Simulation summary

YMoO4 in P-1, no. 2
functional: r2SCANh
calculated lowest direct bandgap: 1.84 eV
ρ: 5.29 g/cm³

TbNbO4 in C2/m, no. 12
functional: hybrid DFT (HSE06)
remark: 4f levels left out
calculated lowest direct bandgap: 5.26 eV

SrTiF6 in R-3, no. 148
functional: PBE0
calculated lowest direct bandgap: 7.62 eV
ρ: 3.93 g/cm³
E_hull (compound itself excluded from the hull): 44 meV/atom

TiNb2Br6 in P1, no. 1
functional: r2SCAN+rVV10
calculated lowest direct bandgap: 0.95 eV